Computed values

IrAg7 [Fm-3m] by CHGNet 0.3.0 (machine-learned potential) (remark: without LO-TO splitting) => highest Γ-point phonon frequency 175 cm^-1
SnCd₃STe₃ [Pm], keeping the SnGe₃STe₃ lattice by r2SCAN => density of states within about 0.2 eV of the Fermi energy 0.151 states/eV per atom
Mn₃Sn [P4mm] by HSE06 (remark: doubtful) => enthalpy of formation -0.05 eV per atom
Ca₄B₂O₆BrCl [P3m1] by MACE-MPA-0+D3(BJ) (machine-learned potential) => enthalpy of formation -2.97 eV per atom
BeZn₄SeTe₄ [Imm2], (001) biaxial strain, ε = -1.5% by r2SCAN => static relative permittivity 10.1
AuNi2 [I4/mmm] by PBEsol => total magnetic moment per atom 0.36 μ_B/atom
Hf3Ti6CN2 [C2/m] by HSE06 => enthalpy of formation -0.90 eV per atom
Mn₁₀PbSi [C2/m] by PBEsol (remark: doubtful) => bulk modulus B_0 201 GPa